Calculated properties

Task: estimate the r2SCAN meta-GGA result for antifluorite Mg<sub>2</sub>Si.
Answer: computed energy gap 0.44 eV
Experimentally, it has a band gap of 0.79 eV.